compound & symmetry & system & functional & remark & result \\
\hline
zinc-blende CdTe & F-43m & interstitial Ru & hybrid DFT (HSE06) & a lower state may be missing; spin-orbit coupling matters here, and is left out; less sure for a partly filled d or f shell; this method missed its lab check & (+1/0) donor level above the valence band 1.22 eV; (+1/0) donor level below the conduction band 0.36 eV \\
4H-SiC & - & nearest-neighbor Va(Si)–Sc(Si) pair, on the quasi-cubic site of Si and the quasi-cubic site of Si, net spin 1 μB at charge 0 and 2 μB at charge -1 & DFT (r2SCAN) & the same atoms are lower as another defect; the spin is unsure; may be a broken-symmetry spin state; this method missed its lab check & (0/-1) acceptor level above the valence band 0.81 eV; (0/-1) acceptor level below the conduction band 1.80 eV \\
wurtzite AlN & - & nearest-neighbor Va(N)–Si(Al) pair, net spin 1 μB at charge -1 and 0 μB at charge -2, in a metastable form at charge -2 & DD-r²SCAN & one charge is never the lowest (negative U) & (-1/-2) double acceptor level above the valence band 6.03 eV; (-1/-2) double acceptor level below the conduction band 0.62 eV \\
Al7BN8 & Cm & interstitial K, an ordered alloy & G0W0@r²SCAN + r²SCAN relaxation energies & a lower state may be missing; the guest may have taken a host atom's site; the carriers may be the host's own; the host's gap may be too narrow; not converged with the cell's size; not checked against measurements & (+1/0) donor level above the valence band 4.12 eV \\
InAlP₂ & No. 115 & Fe(Al) & DD-RSH-CAM & less sure for a partly filled d or f shell; this method missed its lab check & (0/-1) acceptor level above the valence band 0.83 eV; (0/-1) acceptor level below the conduction band 1.54 eV \\
YAl₃N₄ & No. 8 & Pd(Al), an ordered alloy, on the 2a site with 4 N neighbours at a mean 1.95 Å & r²SCAN with HSE06 band edges & less sure for a partly filled d or f shell; a charge may not be stable; the host's gap may be too narrow & (+2/+1) double donor level above the valence band 0.91 eV; (+2/+1) double donor level below the conduction band 2.80 eV; (+1/0) donor level above the valence band 1.00 eV; (+1/0) donor level below the conduction band 2.71 eV \\
zinc-blende GaAs & F-43m & Cu on Ga's site next to Ga on As's site, in its lowest form at each charge & DD-r²SCAN & - & (-1/-2) double acceptor level above the valence band 0.66 eV; pressure coefficient of the energy separation from the VBM up to the (-1/-2) level 13 meV/GPa; linear pressure coefficient of E_CBM − ε(-1/-2) 100 meV/GPa \\
α-Al₂O₃ & - & nearest-neighbor Mg(Al)–Mg(Al) pair, in its lowest form at each charge & HSEsol & the spin is unsure; not checked against measurements & (+1/0) donor level above the valence band 0.14 eV; pressure coefficient of the energy separation from the VBM up to the (+1/0) level -8 meV/GPa; linear pressure coefficient of E_CBM − ε(+1/0) 58 meV/GPa \\
cubic La₂O₃ & - & Sn(La), on the 8a site with 6 O neighbours at a mean 2.45 Å & DD-RSH-CAM & r2SCAN misplaces the host's 4f levels; the host's gap may be too wide; this method missed its lab check & (+1/-1) transition level above the valence band 4.17 eV; (+1/-1) transition level below the conduction band 2.05 eV; (-1/-3) transition level above the valence band 5.53 eV; (-1/-3) transition level below the conduction band 0.68 eV \\
baddeleyite-type HfO₂ & - & nearest-neighbor Lu(Hf)–In(Hf) pair, net spin 0 μB at charge 0 and 1 μB at charge -1 & DFT (r2SCAN) & one charge is never the lowest (negative U); this method missed its lab check & (0/-1) acceptor level above the valence band 0.59 eV; (0/-1) acceptor level below the conduction band 4.00 eV \\
extra Co atom in organosilicate glass (SiCOH) with CH₂ as a quarter of its bridges & - & mean over cells' lowest sites & DFT (r2SCAN) & not checked against measurements; the glass is a bond-switching model & (+2/+1) double donor level above the valence band 0.70 eV; (+1/0) donor level above the valence band 2.86 eV; (0/-1) acceptor level above the valence band 3.92 eV \\
hafnon (HfSiO₄) & - & Ni(Hf), net spin 3 μB at charge +1 and 2 μB at charge 0 & DFT (r2SCAN) & the spin is unsure; this method missed its lab check & (+1/0) donor level above the valence band 0.61 eV; (+1/0) donor level below the conduction band 5.38 eV \\
diamond cubic Si & Fd-3m & Au on Si's site next to S on Si's site, net spin 1 μB at charge 0 and 0 μB at charge -1 & DD-r²SCAN & - & (0/-1) acceptor level above the valence band 0.98 eV; (0/-1) acceptor level below the conduction band 0.17 eV \\
alpha-quartz GeO₂ & - & Au(Ge) & G0W0@r²SCAN + r²SCAN relaxation energies & spin-orbit coupling matters here, and is left out; less sure for a partly filled d or f shell; an unsure finite-size correction; the host's gap may be too narrow; not converged with the cell's size; not checked against measurements & (-1/-3) transition level above the valence band 5.54 eV \\
ceria (CeO₂) & - & Sc(Ce), net spin 1 μB at charge 0 and 0 μB at charge -1 & HISS & the host itself traps this carrier about as well; this method missed its lab check & (0/-1) acceptor level above the valence band 1.22 eV; (0/-1) acceptor level below the conduction band 3.06 eV \\
Pb₂ZrTiO₆ & No. 160 & Nb(Pb), on the 3a site with 9 O neighbours at a mean 2.77 Å & hybrid DFT (HSE06) & a lower state may be missing; less sure for a partly filled d or f shell; the host's gap is unsure & (+3/+2) triple donor level above the valence band 2.43 eV; (+3/+2) triple donor level below the conduction band 1.48 eV \\
GaAl₃P₄ & No. 215 & Re(Al), an ordered alloy & r²SCAN with HSE06 band edges & spin-orbit coupling matters here, and is left out; less sure for a partly filled d or f shell & (+2/+1) double donor level above the valence band 0.33 eV; (+2/+1) double donor level below the conduction band 1.98 eV; (+1/0) donor level above the valence band 0.94 eV; (+1/0) donor level below the conduction band 1.36 eV; (0/-1) acceptor level above the valence band 2.15 eV; (0/-1) acceptor level below the conduction band 0.16 eV \\
hexagonal GaN & - & nearest-neighbor Va(N)–P(N) pair, net spin 1 μB at charge +2 and 0 μB at charge +1 & DD-r²SCAN & one charge is never the lowest (negative U) & (+2/+1) double donor level above the valence band 0.67 eV; (+2/+1) double donor level below the conduction band 3.02 eV \\
an adatom of Sn on free-standing monolayer 1T-HfS2 & - & - & dielectric-dependent range-separated hybrid r²SCAN & depends on the cell's size; such values missed their lab check & (0/-1) acceptor level above the valence band 2.68 eV; (0/-1) acceptor level below the conduction band 0.37 eV; ε(0/-1) vs. vacuum -4.81 eV; (-1/-2) double acceptor level above the valence band 3.15 eV; (-1/-2) double acceptor level below the conduction band -0.09 eV; ε(-1/-2) vs. vacuum -4.35 eV \\
α-TeO₂ & - & Gd(Te) & DD-RSH-CAM & the host's gap may be too wide; this method missed its lab check; 4f levels left out & (+3/+2) triple donor level above the valence band 0.55 eV; (+3/+2) triple donor level below the conduction band 4.42 eV; (+2/+1) double donor level above the valence band 1.40 eV; (+2/+1) double donor level below the conduction band 3.57 eV; (+1/-1) transition level above the valence band 1.44 eV; (+1/-1) transition level below the conduction band 3.53 eV \\
galena (PbS) & - & C(S) & hybrid DFT (HSE06) & spin-orbit coupling matters here, and is left out; a charge may not be stable; this method missed its lab check & (+4/+3) transition level above the valence band 0.08 eV; (+4/+3) transition level below the conduction band 0.72 eV; (+3/-2) transition level above the valence band 0.19 eV; (+3/-2) transition level below the conduction band 0.61 eV \\
cubic diamond (C) & - & nearest-neighbor Be(C)–Be(C) pair, in its lowest form at each charge & DFT (r2SCAN) & - & (-1/-2) double acceptor level above the valence band 1.43 eV; pressure coefficient of the energy separation from the VBM up to the (-1/-2) level 3 meV/GPa; linear pressure coefficient of E_CBM − ε(-1/-2) 2 meV/GPa \\
GaAl7N8 & Cm & interstitial Pd, an ordered alloy & G0W0@r²SCAN + r²SCAN relaxation energies & a lower state may be missing; less sure for a partly filled d or f shell; the host's gap may be too narrow; not converged with the cell's size; not checked against measurements & (-1/-2) double acceptor level above the valence band 5.18 eV \\
Al2SbAs & P-4m2 & Bi on Al's site, an ordered alloy & DD-RSH-CAM & spin-orbit coupling matters here, and is left out; a charge may not be stable & (+2/+1) double donor level above the valence band 0.21 eV; (+2/+1) double donor level below the conduction band 1.21 eV \\
monoclinic As2Se3 & P21/c & Rh on As's site, on the 4e site with 3 Se neighbours at a mean 2.42 Å & r²SCAN+rVV10 with HSE06 band edges + a polaron self-interaction correction & less sure for a partly filled d or f shell & (+1/0) donor level above the valence band 0.23 eV; (+1/0) donor level below the conduction band 1.77 eV \\
hydrogen adatom on free-standing single-layer 1T-SnS₂ & - & - & hybrid DFT (HSE06) & a charge is only barely stable; such values missed their lab check & (0/-1) acceptor level above the valence band 2.42 eV; (0/-1) acceptor level below the conduction band 0.11 eV; ε(0/-1) vs. vacuum -5.03 eV \\
HfZrO4 & P21 & Ta on Hf's site, an ordered alloy & r²SCAN with HSE06 band edges & spin-orbit coupling matters here, and is left out; less sure for a partly filled d or f shell; an unsure finite-size correction; the carriers may be the host's own; a charge may not be stable; the host's gap may be too narrow; this method missed its lab check & (-3/-5) transition level above the valence band 5.25 eV; (-3/-5) transition level below the conduction band 0.46 eV \\
cubic SrTiO₃ & No. 221 & Ir(Sr) & G0W0@r²SCAN + r²SCAN relaxation energies & spin-orbit coupling matters here, and is left out; less sure for a partly filled d or f shell; an unsure finite-size correction; the host's gap is unsure; not converged with the cell's size; not checked against measurements & (+5/+3) transition level above the valence band 0.50 eV \\
MgAl₂O₄ spinel & No. 227 & Be(Mg) & hybrid DFT (HSE06) & a charge may not be stable; the host's gap may be too narrow & (+1/0) donor level above the valence band 0.37 eV; (+1/0) donor level below the conduction band 6.81 eV \\
substrate-free 1L 2H-MoS₂ with one Ta adatom & - & - & r²SCAN+rVV10 & the adatom has sunk in, nearly as a split interstitial; the same atoms are lower as another defect; such values missed their lab check & (0/-1) acceptor level above the valence band 1.81 eV; (0/-1) acceptor level below the conduction band -0.04 eV; ε(0/-1) vs. vacuum -4.35 eV \\
c-In₂O₃ & - & Na(In), on the In site with 6 O neighbours at a mean 2.19 Å, net spin 1 μB at charge +1 and 0 μB at charge 0 & HISS & the same atoms are lower as another defect; the host itself traps this carrier about as well; this method missed its lab check & (+1/0) donor level above the valence band 0.94 eV; (+1/0) donor level below the conduction band 2.60 eV \\
rhombohedral LaAlO₃ & - & nearest-neighbor Si(Al)–N(O) pair, in its lowest form at each charge & DFT (r2SCAN) & not checked against measurements & (+4/+1) transition level above the valence band 0.37 eV \\